First-principles data

Crystal, Case, Functional, Remark, "Fermi level, counted upwards from the conduction band minimum, at which the ion takes two electrons and parts into a neutral O vacancy and a distant ion (charge +1) [eV]"
F on O's site in amorphous InGaZnO4 of low density (5.53 g/cm³), "at an O site originally bonded to Zn at 2.07 Å, In at 2.09 Å, In at 2.15 Å, Zn at 2.17 Å", HSE06 (relaxed in HSE06), a learned potential made the glass; not checked against measurements; one site in one model, 0.07